Computed values

c-ZrO<sub>2</sub> (111) slab in vacuum (Fm-3m, 5 cation layers), at +3% biaxial strain, bare, held to its symmetry
functional: PBEsol on r²SCAN+rVV10 geometries
remark: not checked against measurements
energy of the equally strained crystal that it was cut from relative to the bulk monoclinic (P21/c) phase without strain: 204.1 meV per cation